First-principles data

| crystal | space group | theory | magnetic moment [μB per atom] |
|---|---|---|---|
| K2Ti2O5 | C2/m | r2SCAN+U | 0.00 |
| RhLi7 | #11 | DFT-r2SCAN | 0.00 |
| V4O2NH | Pm | DFT-r2SCAN | 0.09 |
| Ni2Te | #166 | DFT-r2SCAN | 0.00 |
| PdCs4Te2 | #166 | r2SCAN+rVV10 | 0.00 |
| VFe2F6 | #136 | DFT-r2SCAN | 0.00 |
| CuGeTa4Te4 | #72 | DFT-PBE | 0.00 |
| AlFe4Ti3 | #139 | DFT-r2SCAN | 0.00 |
| TiLiOF3 | #4 | DFT-r2SCAN | 0.00 |
| S | #152 | r2SCAN+rVV10 | 0.00 |
| Ni4MgSi | #65 | DFT-r2SCAN | 0.00 |
| WCS | #59 | r2SCAN+rVV10 | 0.00 |
| TaMoCN | P3m1 | DFT-PBE | 0.00 |
| PdAg2Br6 | #163 | r2SCAN+rVV10 | 0.00 |
| GaPtTh | #189 | DFT-r2SCAN | 0.00 |
| RuRbO3 | #148 | DFT-r2SCAN | 0.60 |